{"compound": "Cs3Tl3PbI8", "space_group": "R-3m", "method": "r2SCAN+rVV10", "calculated bandgap [eV]": 3.1}
{"compound": "Mg₂Rh₅AgB₂", "space_group": "P4/mbm", "method": "r²SCAN", "ε1 at 633 nm": -3.5, "imaginary part of the dielectric constant at a wavelength of 633 nm": 20}
{"compound": "AgPbBr₄", "space_group": "P2₁/c", "method": "r2SCAN+rVV10", "silver electric field gradient (Vzz) [×10²¹ V/m²]": -2.16, "asymmetry parameter of the electric field gradient at Ag": 0.90, "lead electric field gradient (Vzz) [×10²¹ V/m²]": 7.59, "asymmetry parameter of the electric field gradient at Pb": 0.52}
{"compound": "zinc succinate", "space_group": "C2", "method": "r²SCAN", "hole effective mass mh* at 20° from [100] [m0]": 3.6, "effective hole mass along a direction tilted 20° from the normal to the a–b plane [m0]": 5.4, "b-axis hole effective mass [m0]": 7.9}
{"compound": "CeScS₃", "space_group": "Cmcm", "method": "r²SCAN", "DOS at EF [per eV per atom]": 0.093}
{"compound": "lithium chromium pyrophosphate", "space_group": "P2₁", "method": "r2SCAN+U", "dNN(P–O) [Å]": 1.51, "dNN(Li–O) [Å]": 1.94, "dNN(Cr–O) [Å]": 1.95}
{"compound": "barium stannate", "space_group": "C2/c", "method": "r²SCAN", "barium electric field gradient (Vzz) [×10²¹ V/m²]": 5.67, "asymmetry parameter of the electric field gradient at Ba": 0.86, "modulus of the barium nuclear quadrupole coupling e²Qq/h [MHz]": 32.4, "highest ν_NQR(Ba) [MHz]": 18.1}
{"compound": "Pd6Sb2P", "space_group": "P-62m", "method": "r²SCAN", "dNN(Pd–P) [Å]": 2.47, "dNN(Pd–Sb) [Å]": 2.66}
{"compound": "C₁₅H₁₀MnO₇", "space_group": "C2/c", "method": "r2SCAN+rVV10 shifted to the HSE06 gap", "calculated offset of the absorption onset above the band gap [eV]": 0.03, "direct absorption onset at α = 10 μm⁻¹ [eV]": 3.65, "absorption coefficient at 589 nm from direct transitions [per μm]": 0.00, "ideal solar cell efficiency for a 0.5 μm thick absorber with direct absorption only [%]": 8.1}
{"compound": "NbPd₂Zn", "space_group": "P4/mmm", "method": "r²SCAN", "DOS at EF [per eV per atom]": 0.47}
{"compound": "NbNiPd", "space_group": "Cmcm", "method": "r²SCAN", "G [GPa]": 76.3, "Young's modulus E [GPa]": 204, "Poisson's ratio": 0.34, "density [g/cm^3]": 10.1, "B [GPa]": 213, "universal anisotropy index A^U": 0.24}
{"compound": "PdCl₅", "space_group": "P1̄", "method": "HSE", "calculated bandgap [eV]": 1.6}